{"formula": "hydroxylated monoclinic HfO2(-111), with 2.3 terminal OH and 2.3 bridging OH per nm²", "case": "N atom (in C12H30HfN3; bonded to 2 C and Hf, and to Hf of the surface; one of 2 alike) of the adsorbed product of the step O-H* + Hf(NEt2)4 → O-Hf(NEt2)3* + HNEt2, coverage 0.76 per nm²", "xc": "r2SCAN ΔSCF on r2SCAN+rVV10 geometries", "remark": "not checked against measurements; the product may have lower forms", "core-level shift of N 1s, referenced to N bonded to 2 C and Hf in isolated gas-phase Hf(NEt2)4 [eV]": 0.32}